Q: What does RPBE on rescaled rev-vdW-DF2 geometries give for atomic H on the Cu(100) surface (1.7 H atoms/nm², most stable site) (remark: the same calculation in rev-vdW-DF2 missed its lab check on pure metals)?
A: The adsorption energy (H taken from gaseous ½ H2, negative if exothermic) is 0.05 eV.

Task: estimate the RPBE on rescaled rev-vdW-DF2 geometries result for an adatom of sulfur on the CoSi(100) surface terminated by a mixed cobalt–silicon layer (1.3 sulfur atoms per square nanometre, energetically most favourable site) (remark: the same calculation in rev-vdW-DF2 missed its lab check on pure metals; the clean slab may be magnetic).
Answer: adsorption energy (S taken from gaseous H2S minus H2, negative if exothermic) -0.97 eV

Task: estimate the RPBE-D3//r2SCAN+rVV10 result for AlMe2Cl adsorbed on amorphous Al2O3 with 7.2 F per nm² (non-dissociative adsorption, θ = 0.90 nm⁻²) (remark: not checked against measurements; one small patch, and a learned potential made the glass; the surface is metastable, as it has a lower form; a bond of the surface opens).
Answer: adsorption energy (against half a free [AlMe2Cl]2 molecule) -1.14 eV

Q: What does BEEF-vdW on rescaled rev-vdW-DF2 geometries give for an adatom of silicon on the IrAl(110) surface terminated by a mixed aluminum–iridium layer (2.0 silicon atoms per square nanometre, energetically most favourable site) (remark: the same calculation in rev-vdW-DF2 missed its lab check on pure metals)?
A: The adsorption energy (Si taken from solid Si, negative if exothermic) is -0.31 eV.

Task: estimate the RPBE-D3(0) on r2SCAN+rVV10 geometries result for the H<sub>2</sub>O + holey h-BN system (one molecule on a free-standing single layer, six atoms of one ring removed, 6 rim atoms bearing one H apiece) (remark: r2SCAN+rVV10 missed its lab check on the few such cases measured).
Answer: adsorption energy (in its physisorption well, negative if bound) -0.236 eV

Task: estimate the RPBE on rescaled rev-vdW-DF2 geometries result for atomic Si on the stepped Ir(211) surface (1.4 Si atoms/nm², most stable site) (remark: the same calculation in rev-vdW-DF2 missed its lab check on pure metals).
Answer: adsorption energy (Si taken from solid Si, negative if exothermic) -2.05 eV

Task: estimate the HSE06-D3//r2SCAN+rVV10 result for AlMe2Cl adsorbed on bare bixbyite Y2O3(111) (coverage 0.52 per nm², intact) (remark: not checked against measurements; partly dissociated, with a bond stretched by over 18%).
Answer: adsorption energy (against half a free [AlMe2Cl]2 molecule) -3.07 eV

Q: What does ωB97M-V//r2SCAN+rVV10 give for AlMe3 adsorbed on α-quartz SiO2(10-10) with 7.6 vicinal silanols per nm² (coverage 0.76 per nm², intact) (remark: the same calculation in r2SCAN+rVV10 missed its lab check)?
A: The adsorption energy (against half a free Al2Me6 molecule) is -0.63 eV.

Task: estimate the HSE06-D3//r2SCAN+rVV10 result for AlCl3 adsorbed on Cl-terminated Ge(100)-(2×1) with one Cl per dimer atom (adsorbed without dissociation, 0.78/nm²) (remark: not checked against measurements).
Answer: adsorption energy (against half a free Al2Cl6 molecule) -0.27 eV

Task: estimate the RPBE result for BH3 adsorbed on bare CoSi2(111), ending in a Si-Co-Si trilayer (coverage 0.91 per nm², intact) (remark: not checked against measurements).
Answer: adsorption energy (against half a free B2H6 molecule) -0.13 eV

Q: What does RPBE-D3//r2SCAN+rVV10 give for AlCl3 adsorbed on amorphous Si3N4 with 4.3 F and 4.3 NH per nm² (adsorbed without dissociation, 0.86/nm²) (remark: not checked against measurements; one small patch, and a learned potential made the glass; the surface is metastable, as it has a lower form)?
A: The adsorption energy (against half a free Al2Cl6 molecule) is -0.99 eV.

Task: estimate the ωB97M-V//r2SCAN+rVV10 result for AlMe3 adsorbed on GaAs(110), with one OH on each top Ga and one H on each top As (non-dissociative adsorption, θ = 0.74 nm⁻²) (remark: not checked against measurements; the surface is metastable, as it has a lower form; at best metastable, as a reacted form is lower in r2SCAN+rVV10).
Answer: adsorption energy (against half a free Al2Me6 molecule) -1.08 eV